| Crystal | Functional | Shortest interfacial contact distance [Å] | Interface dipole Δ [eV] |
|---|---|---|---|
| Au (110) (Fm-3m)/CsCl (110) (Pm-3m) | r2SCAN+rVV10 | 2.67 | 1.92 |
| P42/mnm IrO2(100) on Fm-3m BaF2(111), fit 4 | r2SCAN+rVV10 | 1.98 | 1.20 |
| Hf5Te4 (110) (I4/m)/AlNbO4 (20-1) (C2/m) | r2SCAN+rVV10 | 2.07 | -0.170 |
| TaB (010) (Cmcm)/B6As (10-11) (R-3m) | r2SCAN+rVV10 | 2.32 | -0.710 |
| BaAg5 (0001) (P6/mmm)/SrCl2 (111) (Fm-3m) | r2SCAN+rVV10 | 2.78 | 0.581 |
| Ag (100) (Fm-3m)/BaSnO3 (100) (Pm-3m) | r2SCAN+rVV10 | 2.42 | -0.0146 |
| Hf3Ge2 (110) (P4/mbm)/BN (110) (F-43m) | r2SCAN+rVV10 | 1.99 | -1.03 |
| AlN (10-10) (P63mc)/6H SiC (10-10) | r2SCAN+rVV10 | 1.76 | -1.82 |
| I41/amd TiO2(112) on F-43m GaP(100) | r2SCAN+rVV10 | 1.94 | -0.519 |
| Fd-3m ZrW2(110) on F-43m AlP(110) | r2SCAN+rVV10 | 2.39 | -0.395 |
| Ti2O3 (11-20) (R-3c)/La4O4Se3 (010) (Amm2) | r2SCAN+rVV10 | 1.98 | 2.06 |
| PrCd (100) (Pm-3m)/KF (100) (Fm-3m) | r2SCAN+rVV10 | 2.62 | 3.31 |
| TaB2 (10-11) (P6/mmm)/Te (10-10) (P3121) | r2SCAN+rVV10 | 2.25 | 0.184 |
| NiAl (110) (Pm-3m)/BaSnO3 (110) (Pm-3m) | r2SCAN+rVV10 | 1.89 | 0.383 |
| P63/mmc Ti(0001) on P63/mmc LiNbO2(0001) | r2SCAN+rVV10 | 3.14 | 3.09 |
| NbSb2 (001) (C2/m)/ZnS (100) (F-43m), fit 2 | r2SCAN+rVV10 | 2.40 | -2.70 |